Calculated properties

An interstitial Fe atom neighboring In on a lattice site (Fe_i–In_Si) in diamond cubic silicon (charge 0, spin 3/2, about C2v symmetry, nucleus: Si with 4 Si at 2.34 to 2.36 Å, 4.57 Å from the atom with the most spin, mean of 4 alike) was studied in r2SCAN on HSE06 geometries, where its site spin magnetisation (Voronoi-cell integration) equals 0.012 electrons.